Calculated properties

Q: What does MACE-MPA-0 (machine-learned potential) give for YBiH2O4 (space group Pm)?
A: The incompressibility is 91 GPa.

Q: What does DFT (PBEsol) give for tetragonal Ti₂SnPbO₆ (space group P4/mmm, No. 123)?
A: The incompressibility is 191 GPa.